When ScRh2Si2 (scandium rhodium silicide) (Fmmm) is calculated with r2SCAN meta-GGA, the atomic volume is 15.4 Å³/atom.
When Tl2MgF4 (thallium magnesium fluoride) (I4/mmm) is calculated with r2SCAN meta-GGA, the electron band mass is 0.43 m_0.
When KNaZn2P2 (potassium sodium zinc phosphide) (P-3m1) is calculated with DFT (PBEsol), the formation energy per atom is -0.43 eV/atom.
We ran HSE12s on SrCo2O3 (strontium cobalt oxide) (Cmmm) (remark: doubtful: the cell isn't fully relaxed) and found that its net magnetization is 1.00 μ_B/atom.
We ran DFT (PBEsol) on La2Sr2S3OCl2 (Pm) (remark: doubtful) and found that its electron band mass is 2.13 m_0.
When B2 VRu (Pm-3m) is calculated with GW (G0W0 from PBE), the calculated electronic band gap is 0.00 eV. Experimentally, it has a band gap of 0 eV (CsCl type, a metal, no gap).
We ran DFT-LDA on MgCdPd3Si (magnesium cadmium palladium silicide) (R3m) (under uniaxial strain of -0.8% in the [1-100] direction) and found that its density of states within about 0.2 eV of the Fermi energy is 0.215 states/eV per atom.
When gallium(III) nitride (R3m) (under biaxial strain of -1.6% in the (0001) plane) is calculated with DFT (PBEsol), the ε(0) is 10.1. Experiment gives unstrained GaN (P63mc) a static permittivity of 9 (300 K).
We ran SevenNet-l3i5 (machine-learned potential) on Li2BaSrAs2 (lithium barium strontium arsenide) (P-3m1) and found that its G_VRH is 22.65 GPa, its E_Hill is 56.30 GPa, its stiffness matrix element C11 is 72.82 GPa, its stiffness matrix element C12 is 17.47 GPa, its stiffness matrix element C13 is 25.77 GPa and its stiffness matrix element C33 is 48.07 GPa.
When the Lu-Co compound LuCo (P21/m) is calculated with HSE06 hybrid DFT (remark: doubtful: it relaxed to a cell whose proportions differ from the given one's by over 8%), the density of states within about 0.4 eV of the Fermi energy is 0.479 states/eV per atom and the highest zone-center phonon frequency of the computed cell is 256.5 cm⁻¹.
We ran HSE06+BSE on LaScGeO5 (C2/c) and found that its index of refraction at 589 nm (excitons included) is 2.028.
When Rb4IrO4 (C2/m) is calculated with PBEsol+SOC, the largest atomic spin magnetic moment is 1.357 μ_B and the largest single-atom μ_orb (magnitude) is 0.124 μ_B.
We ran r2SCAN+D3(BJ) on gold difluoride (Cmce) and found that its longest F bond length in the first coordination shell is 2.088 Å.
When rubidium hexafluorobromate(V) (R-3m) is calculated with r2SCAN+D3(BJ)-ATM, the formation energy per atom is -1.63 eV/atom.
We ran HSE06 hybrid DFT on TiVGe4 (F222) and found that its density of states within about 0.2 eV of the Fermi energy is 0.300 states/eV per atom, its G_VRH is 101.6 GPa, its E_Hill is 245.4 GPa, its polycrystalline Poisson's ratio ν (Hill average) is 0.208, its longitudinal wave speed cL in a polycrystal is 6.171 km/s and its vt (polycrystal) is 3.747 km/s.
We ran r2SCAN meta-GGA on YTiPO (P4/nmm) (lattice parameters set to YRuPO values) and found that its avg. NN distance rNN is 2.324 Å and its ⟨dNN⟩ (Ti site, 4-fold coordination) is 2.423 Å.
When Au3VTe4 (gold vanadium telluride) (P-43m) is calculated with PET-MAD-S 1.6 (machine-learned potential) (remark: without LO-TO splitting), the highest phonon wavenumber at q = 0 (without LO–TO splitting) is 237 cm⁻¹.
When BaCdGaGe2 (barium cadmium gallium germanide) (I-4m2) is calculated with r2SCAN+SOC, the atomic volume is 24.3 Å³/atom.
We ran PET-OMAD-S (machine-learned potential) on Nb2W5 (R-3m) and found that its lowest optical phonon frequency at Γ (imaginary shown as negative) is 125.1 cm⁻¹.
We ran RS-DDH on SrAg6F8 (strontium silver fluoride) (R-3) (under uniaxial strain of -1.5% in the [1-100] direction) and found that its calculated electronic band gap is 3.26 eV.
When BaPbSn2F8 (barium lead tin fluoride) (Imm2) is calculated with WC, the electron band mass is 1.25 m_0.
When Zn2GeSiP4 (I-42m) is calculated with HSE06 hybrid DFT, the formation energy per atom is -0.29 eV/atom.
When the Ir-Pt-Cu-Al compound Ir2PtCuAl4 (C222) is calculated with DFT (PBEsol), the bulk modulus B is 202 GPa.
When TiSi4C5 (Imm2) is calculated with HSE06 hybrid DFT, the calculated lowest direct band-gap energy E_dir is 2.068 eV.